When the copper palladium bromide CuPd<sub>2</sub>Br<sub>6</sub> [C2/c, No. 15] is calculated with r2SCAN+U+rVV10, the Bader volume averaged over Cu sites is 14.2 Å³, the Bader volume averaged over Pd sites is 18.6 Å³ and the Bader volume averaged over Br sites is 30.5 Å³.
We ran DFT (r2SCAN) on CsGaCr2O8 [P-3m1] and found that its Bader volume averaged over Cs sites is 34.4 Å³, its Bader volume averaged over Ga sites is 6.7 Å³, its Bader volume averaged over Cr sites is 7.3 Å³ and its Bader volume averaged over O sites is 16.8 Å³.
When the praseodymium chromium boride PrCr<sub>2</sub>B<sub>6</sub> [Immm, No. 71] is calculated with DFT (r2SCAN), the Bader volume averaged over Pr sites is 16.9 Å³, the Bader volume averaged over Cr sites is 8.8 Å³ and the Bader volume averaged over B sites is 8.7 Å³.
We ran DFT (r2SCAN) on the Mn-Cu-Zn compound MnCu<sub>2</sub>Zn<sub>6</sub> [C2/m, No. 12] and found that its Bader volume averaged over Mn sites is 12.2 Å³, its Bader volume averaged over Cu sites is 13.4 Å³ and its Bader volume averaged over Zn sites is 13.5 Å³.